Computed values

Within r2SCAN, the (010) surface of CaIr2O6 (space group Pnma) (terminated by a half layer of CaO2 over O) is found to have a shift of the outer Ca atoms toward the vacuum, relative to the slab midplane of -0.19 angstrom and a shift of the outer O atoms toward the vacuum, relative to the slab midplane of -0.06 angstrom.

Within r2SCAN, the (001) surface of defect chalcopyrite CoGa2S4 (terminated by a half layer of Ga over 2 S) is found to have a shift of the outer Ga atoms toward the vacuum, relative to the slab midplane of -1.36 angstrom.

The (110) surface of Y2Co2In (space group Cmmm) (ending in Y over Co) was studied in r2SCAN, where its shift of the outer Y atoms toward the vacuum, relative to the slab midplane equals -0.20 angstrom.

Within r2SCAN, the (010) surface of BiMg2VO6 (space group Cmcm) (terminated by a half layer of O over BiMg2) is found to have a shift of the outer O atoms toward the vacuum, relative to the slab midplane of 0.36 angstrom.